bare Nb(110), ordered monolayer of the carboxylic acid C13H26O2 (R-COOH → RCOO* + ½ H2, R = dodecyl) by rev-vdW-DF2 (remark: this kind of calculation missed its lab check; at one density or more, a carboxylate has bent over, and binds through its carbon too) => packing density with the lowest energy per molecule (out of 3.72, 4.34 and 5.21) 3.72 molecules/nm²
clean ZrN(100), ordered monolayer of the phosphonic acid C8H19O3P (R-PO(OH)2 → RPO3H* + ½ H2, R = octyl) by r2SCAN+rVV10 on rev-vdW-DF2 geometries (remark: this kind of calculation missed its lab check) => packing density with the lowest energy per molecule (out of 3.18, 3.82 and 4.77) 4.77 molecules/nm²
bare Ir(111), ordered monolayer of the sulfonic acid C6H6O3S (R-SO3H → RSO3* + ½ H2, R = phenyl) by BEEF-vdW on rev-vdW-DF2 geometries (remark: this kind of calculation missed its lab check) => packing density with the lowest energy per molecule (out of 3.93, 4.49 and 5.24) 3.93 molecules/nm²
alpha-phase Al₂O₃ with a clean exposed (11̄02) plane, ordered monolayer of the thiol C10H5F17S (R-SH → RS* + H*, R = 1H,1H,2H,2H-perfluorodecyl, H* on a surface anion) by rev-vdW-DF2 (remark: this kind of calculation missed its lab check) => packing density with the lowest energy per molecule (out of 2.05, 2.74 and 3.08) 2.05 molecules/nm²
bare (0001)-oriented titanium surface, ordered monolayer of the phosphonic acid C8H19O3P (R-PO(OH)2 → RPO3H* + ½ H2, R = octyl) by r2SCAN+rVV10 on rev-vdW-DF2 geometries (remark: this kind of calculation missed its lab check; r2SCAN+rVV10's magnetism here may be an artefact; at one density or more, without spin, though the layer may be magnetic; at one density or more, a packing with broken molecules is lower, so the layer may not last; at one density or more, a packing that reacted further is lower, so the layer may not last) => packing density with the lowest energy per molecule (out of 3.37, 3.85 and 4.49) 4.49 molecules/nm²
(111)-oriented silicon passivated with one hydrogen atom on each topmost atom, ordered monolayer of the alkene C8H7F9 (Si-H* + R-CH=CH2 → Si-CH2CH2R*, R = 1H,1H,2H,2H-perfluorohexyl) by r2SCAN+rVV10 on rev-vdW-DF2 geometries (remark: this kind of calculation missed its lab check) => packing density with the lowest energy per molecule (out of 2.23, 2.61 and 3.13) 3.13 molecules/nm²
bare (111)-oriented nickel surface, ordered monolayer of the amine C10H6F17N (R-NH2 → RNH2*, R = 1H,1H,2H,2H-perfluorodecyl) by rev-vdW-DF2 (remark: this kind of calculation missed its lab check) => packing density with the lowest energy per molecule (out of 2.4, 2.75 and 3.21) 2.40 molecules/nm²
clean rutile TiO₂(110), ordered monolayer of the thiol C6H5F9S (R-SH → RS* + H*, R = 1H,1H,2H,2H-perfluorohexyl, H* on a surface anion) by r2SCAN+rVV10 on rev-vdW-DF2 geometries (remark: this kind of calculation missed its lab check; sensitive to the slab's thickness; at one density or more, protons moved, so the layer isn't quite the equation's product) => packing density with the lowest energy per molecule (out of 2.09, 2.61 and 3.49) 2.09 molecules/nm²